DFT results

MFM capacitor at V = 0 (film: Pca21 ZrO₂ (001), both electrodes: Mo (110)), 8 cation planes thick, bcc Mo strained to fit the film, abrupt single-domain model, polarization counted from cubic fluorite, with 1/2 O removed and 1/2 F added for each outermost cation at its top interface, polarized away from the top interface by PBEsol on r2SCAN+rVV10 geometries (remark: not checked against measurements) => out-of-plane electric field in the film (negative if it opposes the polarization) 0.2 MV/cm
m-phase (P21/c) HfO₂(001) capacitor with Ir(110) top and bottom electrodes shorted together, 8 cation planes, clamped to the polar-phase lattice, diad axis a along the polar phase's long axis, fcc iridium electrodes lattice-matched to the film, ideally abrupt, monodomain by r2SCAN+rVV10 (remark: not checked against measurements) => out-of-plane electric field in the film (magnitude) 0.0 MV/cm
shorted metal-ferroelectric-metal structure of Pca2_1 Hf₀.₅Zr₀.₅O₂(001) with N-terminated TiN(111) as top and bottom electrodes, 8 cation planes thick, ordered alloy, rock-salt TiN strained to fit the film, abrupt single-domain model, polarization counted from cubic fluorite, with 1 O added for each outermost cation at its top interface, polarized away from the top interface by RPBE on r2SCAN+rVV10 geometries (remark: not checked against measurements; an electrode reconstructed; sensitive to spin) => out-of-plane electric field in the film (negative if it opposes the polarization) 3.2 MV/cm
a shorted capacitor of wurtzite Al0.86B0.14N (0001) between Mo(111) electrodes, 8 cation planes thick, ordered alloy with zigzag chains of the rarer cation, bcc Mo strained to fit the film, abrupt single-domain model by PBEsol on r2SCAN+rVV10 geometries (remark: not checked against measurements) => out-of-plane electric field in the film (negative if it opposes the polarization) -4.1 MV/cm